Calculated properties

DFT-r2SCAN run on ZrCoCuSi2 (I-4m2) finished: plasma energy ħω_p = 2.15 eV, rms Fermi velocity ⟨v_F²⟩^(1/2) = 2.99 ×10⁵ m/s, electrical resistivity times electron MFP = 34.9 ×10⁻¹⁶ Ω m², plasma frequency along the direction where it is lowest = 1.95 eV, plasma frequency along the direction where it is highest = 2.49 eV, figure of merit ρλ along the optimal transport axis = 27.2 ×10⁻¹⁶ Ω m²
r2SCAN+rVV10 run on Hg3(SO4)2(OH)2·H2O (C2/c) finished: stiffness matrix element C44 = 15.1 GPa, stiffness matrix element C55 = 18.8 GPa, stiffness matrix element C66 = 10.9 GPa, stiffness matrix element C15 = 4.4 GPa, stiffness matrix element C25 = -4.2 GPa, stiffness matrix element C35 = -3.1 GPa